GGA-PBEsol run on KNaSe (P4/nmm, #129) finished: bulk elastic modulus = 22 GPa
GGA-PBEsol run on Na2HgGeSe4 (I-42m, #121) finished: bulk elastic modulus = 28 GPa
HSE run on MgMnSn (P4/nmm, #129) finished: bulk elastic modulus = 50 GPa
MACE-MPA-0 (machine-learned potential) run on CsZnP (P63/mmc, #194) finished: bulk elastic modulus = 33 GPa
SevenNet-l3i5 (machine-learned potential) run on Ba4MgZn3Ge4 (I-42m, #121) finished: bulk elastic modulus = 26 GPa
HSE run on Pd2AgSb (Fm-3m, #225) finished: bulk elastic modulus = 123 GPa
r²SCAN run on InGaSSe (Pmn21, #31) (remark: doubtful: it relaxed to a cell whose proportions differ from the given one's by over 8%) finished: bulk elastic modulus = 24 GPa
MACE-MPA-0 (machine-learned potential) run on TaVGe (P-62m, #189) finished: bulk elastic modulus = 195 GPa
GGA-PBEsol run on SrCd2O3 (Immm, #71) finished: bulk elastic modulus = 104 GPa
HSE run on Ti2MoPd (P4/mmm) finished: bulk elastic modulus = 176 GPa
PET-OMat-S (machine-learned potential) run on Si3Ge2Sn (P3m1, #156) finished: bulk elastic modulus = 62 GPa
GGA-PBEsol run on Mn4PtNi (Cmmm) (remark: doubtful) finished: bulk elastic modulus = 165 GPa
PET-OMAD-S (machine-learned potential) run on CsNaTe (P-6m2, #187) finished: bulk elastic modulus = 14 GPa
GGA-PBEsol run on half-Heusler HfRhAs finished: bulk elastic modulus = 167 GPa
r²SCAN run on TiCo4Cu3 (I4/mmm, #139) (remark: doubtful) finished: bulk elastic modulus = 172 GPa
PET-MAD-S 1.6 (machine-learned potential) run on SrCu2S2 (I4/mmm, #139) finished: bulk elastic modulus = 75 GPa
GGA-PBEsol run on Sr2MnO2Cl2 (I4/mmm, #139) finished: bulk elastic modulus = 55 GPa
PET-OMAD-S (machine-learned potential) run on BaAuSi (Pmma) finished: bulk elastic modulus = 56 GPa
GGA-PBEsol run on LaY3Fe4C4 (I4mm, #107) finished: bulk elastic modulus = 96 GPa
GGA-PBEsol run on Na2Li2CaP2 (R-3m, #166) finished: bulk elastic modulus = 38 GPa
PET-OMAD-S (machine-learned potential) run on Mg6Si2N (Fm-3m, #225) finished: bulk elastic modulus = 62 GPa
HSE run on MoNb6Pd (I4/mmm, #139) finished: bulk elastic modulus = 203 GPa
PET-MAD-S 1.6 (machine-learned potential) run on Hf2AgCu (P4mm, #99) finished: bulk elastic modulus = 122 GPa
GGA-PBEsol run on WNb2C3 (Amm2, #38) finished: bulk elastic modulus = 322 GPa